Crystal	Symmetry	System	Method	Remark	Result
BaCdGa	P6_3/mmc	-	r²SCAN+SOC	-	density of electronic states g(E) within roughly 0.2 eV on either side of the Fermi level 0.921 states/eV per atom
Ta4Nb3	I4/mmm	-	optB88-vdW	-	density of electronic states g(E) within roughly 0.2 eV on either side of the Fermi level 1.514 states/eV per atom
TiRu4	I4/m	-	DFT (r2SCAN)	-	density of electronic states g(E) within roughly 0.2 eV on either side of the Fermi level 1.112 states/eV per atom; direction-averaged Drude plasma frequency 5.271 eV; basal-plane Drude plasma energy ħω_p 5.012 eV; c-axis Drude plasma frequency 5.755 eV; orientation-averaged ρλ product 6.918 10⁻¹⁶ Ω m²; ρ_0λ within the basal plane 7.672 10⁻¹⁶ Ω m²
TiMo2Si2C5	R3m	+2% biaxial strain in the (0001) plane, other dimensions held	DFT (r2SCAN)	-	density of electronic states g(E) within roughly 0.2 eV on either side of the Fermi level 0.409 states/eV per atom; strain-induced change in total energy 13.57 meV per atom; average in-plane normal stress (+ tensile, − compressive) 8.847 GPa
CoAuCu	P3m1	+1% biaxial strain in the (11-20) plane	DFT (LDA)	-	density of electronic states g(E) within roughly 0.2 eV on either side of the Fermi level 1.059 states/eV per atom; mean Fermi velocity ⟨v_F⟩ 3.119 10⁵ m/s; spin polarization P close to the Fermi level -69.25 %; largest single-site spin moment (m_max) 1.645 Bohr magnetons
Ba2NiSbO6	Fm-3m	-	hybrid DFT (HSE06)	-	density of electronic states g(E) within roughly 0.2 eV on either side of the Fermi level 0.133 states/eV per atom
La3Sb2S	P-3m1	-	HISS	-	density of electronic states g(E) within roughly 0.2 eV on either side of the Fermi level 0.297 states/eV per atom
PbGe2Si2	R3m	on the lattice of SnGe2Si2	DFT-PBEsol	-	density of electronic states g(E) within roughly 0.2 eV on either side of the Fermi level 0.086 states/eV per atom
VWNbRu	F-43m	on the lattice of VWMoRu	DFT-PBEsol	-	density of electronic states g(E) within roughly 0.2 eV on either side of the Fermi level 0.666 states/eV per atom
Ti4RhCu	P4/mmm	-	WC	-	density of electronic states g(E) within roughly 0.2 eV on either side of the Fermi level 0.599 states/eV per atom
Ag2CdVTe4	I-42m	-1.5% uniaxial strain along [001], other dimensions held	HISS	doubtful: it relaxed to a cell whose proportions differ from the given one's by over 8%	density of electronic states g(E) within roughly 0.2 eV on either side of the Fermi level 0.259 states/eV per atom; spin polarization P close to the Fermi level 76.18 %; largest single-site spin moment (m_max) 2.077 Bohr magnetons; strain-induced change in total energy 1.398 meV per atom; σ_uniaxial (tensile > 0) -0.906 GPa
Nb3Fe	Fm-3m	on the lattice of Nb3Ru	hybrid DFT (HSE06)	-	density of electronic states g(E) within roughly 0.2 eV on either side of the Fermi level 0.646 states/eV per atom; spin polarization P close to the Fermi level -33.30 %; largest single-site spin moment (m_max) 3.024 Bohr magnetons